Simulation summary

According to r²SCAN+rVV10, GaMo4Te4Se4 (space group F-43m) has an E_f of -0.55 eV per atom.
According to DFT (r2SCAN), MgPtO3 (space group R3c) has an E_f of -1.57 eV per atom.
According to DFT (r2SCAN), BiThTe (space group P4/nmm) has an E_f of -1.07 eV per atom.
According to DFT (r2SCAN), Mg7Al22O40 (space group Cm) has an E_f of -3.24 eV per atom.
At the DFT (r2SCAN) level, Hf2NbC3 (space group P-3m1) shows an E_f of -0.96 eV per atom.
According to hybrid DFT (HSE06), CaBi2O6 (space group P-31m) has an E_f of -1.29 eV per atom.
According to DFT (r2SCAN), Hf2CoSi2 (space group C2/m) has an E_f of -0.84 eV per atom.
According to DFT (r2SCAN), V15AuC8 (space group Cm) has an E_f of -0.43 eV per atom.
According to r²SCAN+rVV10, Y3Pd2Ag3 (space group P-62m) has an E_f of -0.56 eV per atom.
According to r²SCAN+rVV10, Sr3Ga2O6 (space group R-3) has an E_f of -2.67 eV per atom.
According to DFT (r2SCAN), Ca2ZrO4 (space group Pbca) has an E_f of -3.45 eV per atom.
According to DFT (r2SCAN), Gd8CoAl7O24 (space group P-1) has an E_f of -3.45 eV per atom.